DFT results

Calculations on Cu6LuO8 [Fm-3m, No. 225] with r²SCAN yield an imaginary dielectric function ε2 (interband only) at 0.5 eV of 12, an imaginary dielectric function ε2 (interband only) at 0.75 eV of 7.1, an imaginary dielectric function ε2 (interband only) at 1 eV of 9.1, an imaginary dielectric function ε2 (interband only) at 1.25 eV of 7.9, an imaginary dielectric function ε2 (interband only) at 1.5 eV of 6.1 and an imaginary dielectric function ε2 (interband only) at 2 eV of 4.7.